{"formula": "the first transition state in the aqueous oxidation of the Si-Sb bond of SiH2(OH)-SbH2 (a cluster model of antimony-doped silicon) by HO2⁻", "case": "3 further explicit waters, etchant at 1 mol/L, multistep oxidation; at this point: Si-O forms", "xc": "ωB97M-V/SMD//B3LYP-D4", "Si-Sb Wiberg bond order (bond to the leaving group)": 0.97, "intrinsic atomic orbital charge on the central Si [e]": 0.86, "intrinsic atomic orbital charge on the leaving Sb [e]": 0.17, "Si-O Wiberg bond order (forming bond)": 0.13}
{"formula": "first intermediate in the aqueous cleavage of the Si-Sb bond of SiH2(OH)-SbH2 (a cluster model of antimony-doped silicon) by OH⁻", "case": "3 further explicit waters, etchant at 1 mol/L, associative path; at this point: adduct", "xc": "ωB97M-V/SMD//B3LYP-D4", "Si-Sb Wiberg bond order (bond to the leaving group)": 0.46, "intrinsic atomic orbital charge on the central Si [e]": 1.20, "intrinsic atomic orbital charge on the leaving Sb [e]": -0.37}